Calculated properties

TiIr/diamond(110) stack; DFT-r2SCAN; interface energy per unit area: 2.28 J/m²
monolayer WS2 on Cr(110); r2SCAN+rVV10; rigid work of separation: 1.682 J/m²; interface distance d: 2.162 Å; work function Φ of the contact: 5.121 eV; vacuum level with the sheet relative to that without it: -0.556 eV
Bi(0001) deposited on Li2CO3(001) (zabuyelite structure); r2SCAN+rVV10 (remark: this method failed a lab check: a work of adhesion's change between two substrates); work of separation W_sep: 0.23 J/m²; min(W_sep, 2γ_metal): 0.23 J/m²
ML ZrSe3 in contact with As(0001); r2SCAN+rVV10; rigid work of separation: 0.290 J/m²; interface distance d: 3.357 Å; work function Φ of the contact: 4.486 eV; vacuum level with the sheet relative to that without it: 0.470 eV
Ge→C substitution at the PdGe(001)/Ge(111) junction interface, 1.2×10¹⁴ atoms/cm²; DFT-r2SCAN (remark: another sort of site lies lower; an idealized interface; this method failed its lab check); relative energy (Pd site in bulk-like PdGe vs. main interface site): 1.08 eV
Ga incorporated on Ge or Si sites at the boundary between the Si0.5Ge0.5 layer and the underlying Si(001), 0.84×10¹⁴ atoms/cm²; DFT-r2SCAN (remark: the alloy is an ordered stand-in); E_seg (from bulk Si): -0.24 eV; interface segregation energy with respect to a bulk-like site in Si0.5Ge0.5: 0.08 eV
ReB2 on SiGe(001); r2SCAN with HSE06 band edges (remark: this method failed its lab check); Schottky barrier to the conduction band: 0.72 eV; Schottky barrier to the valence band: 0.31 eV
cubic HfO2(111) on top of apatite Ca5P3O12F(0001); r2SCAN+rVV10; work of separation W_sep: 0.79 J/m²; shortest distance across the interface: 2.16 Å; interface dipole (ID): 1.53 eV
tetragonal Ba4Sb2O(001) on a hexagonal ZnO(10-10) substrate; r2SCAN+rVV10 with HSE06 band edges; valence band offset of Ba4Sb2O with respect to ZnO: 2.26 eV; conduction band offset of Ba4Sb2O with respect to ZnO: 0.69 eV
tetragonal YSi2(001) on top of sulvanite-type Cu3VSe4(100); r2SCAN+rVV10; shortest distance across the interface: 2.29 Å
CrGeTe3 in bilayer form; r2SCAN+rVV10 (remark: this method failed a lab check: work of separation); ideal work of separation: 0.282 J/m²
tetragonal ZnSnP2(100) on a tetragonal InGaAs2(001) [zincblende (100)] substrate; DFT-HSE06 (remark: not checked against measurements); valence band offset of ZnSnP2 with respect to InGaAs2: -0.29 eV; conduction band offset of ZnSnP2 with respect to InGaAs2: 0.85 eV
Cmcm CaSO4(100) on I4/mmm Ba2ZnN2(101); r2SCAN+rVV10; work of separation W_sep: 0.49 J/m²; shortest distance across the interface: 2.28 Å; interface dipole (ID): 1.68 eV
tetragonal CuInS2(110) on top of tetragonal CuAlSe2(110), lattice match 2; r2SCAN+rVV10; ideal work of separation: 1.31 J/m²; minimum film–substrate interatomic distance: 2.25 Å; interfacial dipole step Δ_dip: -0.16 eV
rhombohedral Ti2O3(11-20) on top of B1 MgO(100); r2SCAN+rVV10 (remark: this method failed a lab check: work of separation); work of separation W_sep: 1.07 J/m²
4H-SiC–Lu0.7Al0.3O1.5 interface; dielectric-dependent PBE0 (remark: a learned potential made the glass); calculated Eg,ins: 6.137 eV